First-principles data

At the B2GP-PLYP-D3(BJ)//ωB97X-D3(BJ) level, the dissociation of an isolated CHI molecule into CH and I⁻ upon capture of a free electron (remark: not checked against measurements; a ground state's spin is unsure) shows a thermodynamic threshold (T = 0 K) of -0.30 eV.

According to CCSD(T)//ωB97X-D3(BJ), the gas-phase dissociative ionization e⁻ + GaMeI2 → GaI2 + CH3⁺ + 2 e⁻ (remark: not checked against measurements) has a thermodynamic threshold (T = 0 K) of 12.82 eV.

According to r2SCAN-D4//ωB97X-D3(BJ), dissociative ionization of gaseous C$_6$F$_{12}$O by electron impact to give rearranged CF$_3$CFC(O)CF(CF$_3$)$_2$⁺, neutral F and 2 outgoing electrons (parent molecule: perfluoro(2-methyl-3-pentanone)) has a thermodynamic threshold (T = 0 K) of 13.71 eV.

At the PBE0-D3(BJ)//ωB97X-D3(BJ) level, the electron-induced heterolytic cleavage MoF$_2$Cl → MoFCl⁺ + F⁻ in the gas phase (remark: not checked against measurements) shows a thermodynamic threshold (T = 0 K) of 10.75 eV.

According to ωB97M-V//ωB97X-D3(BJ), the gas-phase ion-pair formation e⁻ + InMe2Cl → InMeCl⁺ + CH3⁻ + e⁻ (remark: not checked against measurements) has a thermodynamic threshold (T = 0 K) of 9.56 eV.

According to B2GP-PLYP-D3(BJ)//ωB97X-D3(BJ), PF$_2$⁻ formation by electron attachment to gas-phase PF$_2$Br with loss of a neutral bromine atom (remark: not checked against measurements) has a thermodynamic threshold (T = 0 K) of 2.24 eV.

At the B2GP-PLYP-D3(BJ)//ωB97X-D3(BJ) level, the gas-phase dissociative ionization e⁻ + SnH2Et → SnHEt⁺ + H + 2 e⁻ (remark: not checked against measurements) shows a thermodynamic threshold (T = 0 K) of 9.76 eV.

At the ωB97M-V//ωB97X-D3(BJ) level, the gas-phase dissociative electron attachment e⁻ + AuMe(PMe3) → AuMe⁻ + PMe3 (remark: not checked against measurements) shows a thermodynamic threshold (T = 0 K) of 1.43 eV.

According to CCSD(T)//ωB97X-D3(BJ), the gas-phase dissociative electron attachment e⁻ + SiMe3 → SiMe2⁻ + CH3 (remark: not checked against measurements) has a thermodynamic threshold (T = 0 K) of 2.20 eV.

At the PBE0-D3(BJ)//ωB97X-D3(BJ) level, the gas-phase dissociative electron attachment e⁻ + IrCp(C2H4)2 → Ir(C2H4)2 + Cp⁻ (remark: not checked against measurements) shows a thermodynamic threshold (T = 0 K) of 2.01 eV.

According to PBE0-D3(BJ)//ωB97X-D3(BJ), the gas-phase dissociative ionization e⁻ + AlH2(NHMe) → AlH2⁺ + NHMe + 2 e⁻ (remark: not checked against measurements) has a thermodynamic threshold (T = 0 K) of 11.33 eV.

According to B2GP-PLYP-D3(BJ)//ωB97X-D3(BJ), the gas-phase dissociative ionization e⁻ + SnMeI → SnI⁺ + CH3 + 2 e⁻ (remark: not checked against measurements) has a thermodynamic threshold (T = 0 K) of 9.19 eV.